Calculated properties

ZrSSe [#11], -1.5% equibiaxial strain in (100)
functional: QSGW
computed minimum direct band gap: 1.620 eV

Mg2Be2Se3Te [#160], [1-100] axis strained uniaxially by -2%
functional: DD-RSH-CAM
computed electronic band gap: 2.5 eV